Simulation summary

H-terminated 4H-SiC(000-1), reaction SiH2(g) + H* → SiH3* (insertion in a surface bond) at a surface C atom, 0.98 nm² cell | transition-state theory on rev-vdW-DF2//r²SCAN+rVV10 (remark: not checked against measurements) | lg(k/s⁻¹), adsorbed state → TS, at 1100 °C: 10.2 | lg(k/s⁻¹), adsorbed state → TS, at 1350 °C: 10.5
MoF6 adsorbate on a hydroxylated TiO2(001) anatase surface with a terminal OH coverage of 4.7 per nm², coverage 0.78 per nm², reacted: split into MoOF5 (with O from the surface, on Ti) and F (on Ti), 1 Mo-F bond opened | r²SCAN+rVV10 (remark: not checked against measurements; the real surface's reconstruction is left out; other products may be lower) | reactive adsorption energy from the gas (negative if exothermic): -2.22 eV
GaInO4Zn [P2/m, #10], substitutional tin on the indium site adjacent to interstitial oxygen, Ga and Zn ordered in rows, charge +1, C1 symmetry, local vibrational mode: the only one, mainly a stretch of O-O | DFT (r2SCAN) (remark: the structure may be metastable in r2SCAN) | fractional contribution to the kinetic energy of the mode from one oxygen atom located 1.44 Å from the defect oxygen: 0.54 | mode kinetic energy fraction on the defect O: 0.45
amorphous SiO2 with 4.1 Si-CH3 per nm², F atom (in C4F5; bonded to C; F-C 1.36 Å; one of 4 alike) of reacted hexafluorobutadiene (split into C5H3F5 (with CH3 from the slab, with no bond to the surface) and F (on Si)), coverage 0.69 per nm² | r²SCAN ΔSCF on r²SCAN+rVV10 geometries (remark: its lab check passed, but had no case like this; one small patch, and a learned potential made the glass; other products may be lower) | binding energy E_b of the fluorine 1s level with respect to the vacuum level of the surface without adsorbates (calibrated to one measured line): 692.20 eV
NiAl [Pm-3m], S on Ni's site | RPBE + defect scattering theory (remark: not checked against measurements) | residual resistivity per atomic percent in the dilute limit: 12.8 μΩ cm per at.%
clean SrO-terminated (001) surface of tetragonal SrTiO3, etch step CF3I(g) → CF3 (on 1 O and 2 Sr) + I (on 2 Sr) (CF3I breaking its C-I bond), 1.21 nm² cell | rev-vdW-DF2//r²SCAN+rVV10 (remark: not checked against measurements) | reactant adsorption energy before reaction (negative means binding): -0.88 eV | product energy with respect to the separated reactants: -3.32 eV
wurtzite AlN with Ti on 2.08% of the cation sites and C on 2.08% of the anion sites, stress-free, one quasi-random Al47TiCN47 cell | r²SCAN+rVV10 | cell volume per cation: 20.86 Å3 | c/a ratio: 1.597 | internal parameter u averaged over the cell: 0.3822
electron-attachment-induced cleavage of vapor-phase PtOCl2 into neutral PtCl2 and the atomic oxygen anion | ωB97M-V//ωB97X-D3(BJ) (remark: not checked against measurements; a ground state's spin is unsure) | reaction threshold energy from thermochemistry at 0 K: 0.87 eV